{"formula": "MnFeGe", "sg": "Pmmn, No. 59", "xc": "MACE-MPA-0 (machine-learned potential)", "minimum optical phonon frequency ω_min at the Γ point (imaginary modes negative) [1/cm]": 74.63}
{"formula": "Ti₂ZnRh₅", "sg": "I4/mmm, No. 139", "xc": "PET-OMAD-S (machine-learned potential)", "minimum optical phonon frequency ω_min at the Γ point (imaginary modes negative) [1/cm]": 80.46}
{"formula": "AlGaMgO4", "sg": "R3m", "xc": "GGA-PBEsol", "minimum optical phonon frequency ω_min at the Γ point (imaginary modes negative) [1/cm]": 129.5, "relative permittivity ε_r (electronic contribution, averaged over directions)": 3.520, "orientationally averaged refractive index in the long-wavelength limit": 1.876, "birefringence Δn (n_e − n_o)": 0.002}
{"formula": "Cd2Hg2SeTe3", "sg": "P3m1", "xc": "Stillinger-Weber (force field)", "minimum optical phonon frequency ω_min at the Γ point (imaginary modes negative) [1/cm]": 29.60}
{"formula": "Sr₄Bi₂Se", "sg": "I4/mmm, No. 139", "xc": "MACE-MPA-0 (machine-learned potential)", "minimum optical phonon frequency ω_min at the Γ point (imaginary modes negative) [1/cm]": 12.70}
{"formula": "L10 NiPd", "xc": "PET-OMat-S (machine-learned potential)", "minimum optical phonon frequency ω_min at the Γ point (imaginary modes negative) [1/cm]": 180.5}
{"formula": "CuSiP₂", "sg": "I4̄2d, No. 122", "xc": "PET-OMAD-S (machine-learned potential)", "minimum optical phonon frequency ω_min at the Γ point (imaginary modes negative) [1/cm]": 90.72}
{"formula": "Zr₂Pd₇", "sg": "C2/m, No. 12", "xc": "EAM (force field)", "minimum optical phonon frequency ω_min at the Γ point (imaginary modes negative) [1/cm]": 52.02}
{"formula": "Zr₂FeIn", "sg": "P4/mmm, No. 123", "xc": "PET-OMat-S (machine-learned potential)", "minimum optical phonon frequency ω_min at the Γ point (imaginary modes negative) [1/cm]": 91.47}
{"formula": "Ag₃Cd₂PO₆", "sg": "C2/m, No. 12", "xc": "MACE-MPA-0 (machine-learned potential)", "minimum optical phonon frequency ω_min at the Γ point (imaginary modes negative) [1/cm]": 37.07}
{"formula": "CrTa₄VB₆", "sg": "P2/m, No. 10", "xc": "GGA-PBEsol", "minimum optical phonon frequency ω_min at the Γ point (imaginary modes negative) [1/cm]": 135.3}
{"formula": "Pd3Cu2", "sg": "R-3m", "xc": "SevenNet-l3i5 (machine-learned potential)", "minimum optical phonon frequency ω_min at the Γ point (imaginary modes negative) [1/cm]": 59.14}
{"formula": "GaInCr₂O₈", "sg": "P3̄m1, No. 164", "xc": "r²SCAN", "minimum optical phonon frequency ω_min at the Γ point (imaginary modes negative) [1/cm]": -58.04}
{"formula": "Ru₃Ir₂Co₇", "sg": "P3m1, No. 156", "xc": "PET-OMat-S (machine-learned potential)", "minimum optical phonon frequency ω_min at the Γ point (imaginary modes negative) [1/cm]": 36.85}
{"formula": "CoCu4Al7", "sg": "Cmm2", "xc": "EAM (force field)", "minimum optical phonon frequency ω_min at the Γ point (imaginary modes negative) [1/cm]": -32.81}
{"formula": "C₁₄H₂₄Pb₂", "sg": "C2/m, No. 12", "xc": "PET-OMAD-S+D3(BJ) (machine-learned potential)", "minimum optical phonon frequency ω_min at the Γ point (imaginary modes negative) [1/cm]": -30.31}
{"formula": "SrPd₃Li₂", "sg": "P6/mmm, No. 191", "xc": "GGA-PBEsol", "minimum optical phonon frequency ω_min at the Γ point (imaginary modes negative) [1/cm]": 57.43, "reflectance at 589 nm [%]": 54.27, "refractive index at a wavelength of 589 nm": 2.444, "k at 589 nm": 3.084, "refractive index at a wavelength of 193 nm": 0.711, "k at 193 nm": 1.480}
{"formula": "MnRhIr6", "sg": "Fmmm", "xc": "MACE-MPA-0 (machine-learned potential)", "minimum optical phonon frequency ω_min at the Γ point (imaginary modes negative) [1/cm]": 97.96}
{"formula": "SnPb₂Si₁₃", "sg": "P4̄2m, No. 111", "xc": "GGA-PBEsol", "minimum optical phonon frequency ω_min at the Γ point (imaginary modes negative) [1/cm]": 52.86}
{"formula": "C₁₄H₁₀", "sg": "P2₁, No. 4", "xc": "r2SCAN+D3(BJ)", "minimum optical phonon frequency ω_min at the Γ point (imaginary modes negative) [1/cm]": 28.60}
{"formula": "FeCo₁₅Ni₄", "sg": "P4/mmm, No. 123", "xc": "MEAM (force field)", "minimum optical phonon frequency ω_min at the Γ point (imaginary modes negative) [1/cm]": 66.56}
{"formula": "Sc₄AgNi₂Cd", "sg": "R3̄m, No. 166", "xc": "GGA-PBEsol", "minimum optical phonon frequency ω_min at the Γ point (imaginary modes negative) [1/cm]": 42.66}
{"formula": "YCrNi6", "sg": "P4/mmm", "xc": "LDA", "minimum optical phonon frequency ω_min at the Γ point (imaginary modes negative) [1/cm]": 103.8}
{"formula": "BaSrSTe", "sg": "R3m, No. 160", "xc": "PET-MAD-S 1.6+D3(BJ) (machine-learned potential)", "minimum optical phonon frequency ω_min at the Γ point (imaginary modes negative) [1/cm]": 84.56}